Simulation summary

MACE-MPA-0 (machine-learned potential) gives intermetallic Pt3Cu2 (R-3m) an elastic constant C44 of 46.58 GPa, a highest zone-centre vibration of the computed cell of 242.3 cm⁻¹, a Poisson's ratio (Hill average) of 0.358, a longitudinal speed of sound in a polycrystal of 4.257 km/s, a transverse speed of sound in a polycrystal of 2.003 km/s and an elastic Debye temperature of 275.6 K.